| Crystal | System | Theory | Remark | T_min of the ALD window (scan range 50–400 °C) [°C] |
|---|---|---|---|---|
| thermal ALD of rhodium films on the Rh(111) substrate from the amidinate [Rh(Me-amd)(CO)2] with consecutive CH3CH2I and H2 steps | doses: 10 Pa for 2 s then 100 Pa for 10 s then 100 Pa for 10 s, with 5 s purges, Me-amd: N,N'-dimethylacetamidinate | a mean-field microkinetic model on rev-vdW-DF2 (worse than guessing on published processes) | this model missed its lab check; the model has no sink for the precursor's carbon, so any that stays limits growth; rests on which adsorbates are assumed to crowd each other; the precursor may go on decomposing, so the real window may end far lower; the film may be impure; by-products leave only because the model's crowding weakens their binding; near this end, growth that counts as self-limited may still rise with the dose | 300 |
| thermal ALD of Ru on Ru(0001) from alternating pulses of ruthenocene (RuCp2) and HCOOH | doses: 10 Pa for 2 s then 100 Pa for 10 s, with 5 s purges | a mean-field microkinetic model on rev-vdW-DF2 (worse than guessing on published processes) | this model missed its lab check; the model has no sink for the precursor's carbon, so any that stays limits growth; rests on which adsorbates are assumed to crowd each other; the precursor may go on decomposing, so the real window may end far lower; the film may be impure; near this end, the cycles swing, perhaps falsely, and their mean is taken | 400 |